First-principles data

β-Si₃N₄(0001) (NH₂: 6.0/nm², NH: 6.0/nm²), reaction N-Ta(NMe2)4* + NH3 + NH3 → N-Ta(NH2)(NMe2)3* + HNMe2 + NH3 (co-reactant's ligand exchange; following N-H* + Ta(NMe2)5 → N-Ta(NMe2)4* + HNMe2; the grafted Ta is bonded to one NH of the surface), simulation cell of area 1.50 nm² by HSE06-D3(BJ)//r²SCAN+rVV10 (remark: not checked against measurements) -> co-adsorption energy, both molecules, before reaction (negative = bound) -0.44 eV, reaction energy with reactants and products at infinite separation -0.06 eV, ΔE_rxn (separated reactants → separated products, best site found) -0.20 eV, net energy change for adsorption plus surface reaction, starting from separated reactants and excluding product desorption -0.67 eV, energy of desorption of both gaseous products 0.61 eV
Ge(110), with one H on each top Ge atom, etch step (*Ge)(*GeH)GeF2 + HF(g) + HF(g) → (*Ge)GeF3 + *GeH2 + HF(g) (HF breaking the Ge-Ge chain bond, with a second HF as the proton's relay; once the site has reacted with 1 HF), 1.36 nm² cell by r²SCAN+rVV10 (remark: not checked against measurements) -> energy of co-adsorption of both molecules prior to reaction (exothermic negative) -0.90 eV, ΔE_rxn with reactants and products at infinite separation 0.23 eV, reaction energy ΔE at the most favourable site found (isolated reactants to isolated products) 0.01 eV, energy of reaction from infinitely separated reactants to surface-bound products prior to desorption -0.21 eV
OH-covered amorphous SiO₂ (4.1 nm⁻²), etch step (*O)3Si(OH) + HF(g) + NH3(g) → (*O)3SiF + H2O(g) + NH3(g) (HF replacing OH, with NH3 as the proton's relay), four-coordinate silicon site, initial bond distances to oxygen 1.59, 1.61, 1.64 and 1.65 Å, 1.45 nm² cell by ωB97M-V//r²SCAN+rVV10 (remark: not checked against measurements; a proton is already shared or passed in the adsorbed state; one patch of a glass that a learned potential made; one site of one small amorphous model; the surface is metastable, as it has a lower form) -> E_ads of both molecules together before reaction (negative if bound) -1.61 eV
amorphous Si₂N₂O surface bearing 1.7 NH₂ groups, 3.4 OH groups and 3.4 NH groups per square nanometer, etch step (*N)(*O)2Si(NH2) + HF(g) + HF(g) → (*N)(*O)SiF(NH2) + *OH + HF(g) (HF breaking the Si-O back bond, with a second HF as the proton's relay), Si site with initial bond lengths Si-O 1.63, 1.64 Å and Si-N 1.71, 1.72 Å, breaking the 1.63 Å bond, 1.18 nm² cell by HSE06-D3(BJ)//r²SCAN+rVV10 (remark: not checked against measurements; one patch of a glass that a learned potential made; one site of one small amorphous model; the surface is metastable, as it has a lower form) -> energy of co-adsorption of both molecules prior to reaction (exothermic negative) -1.64 eV, reaction energy ΔE at the most favourable site found (isolated reactants to isolated products) -0.61 eV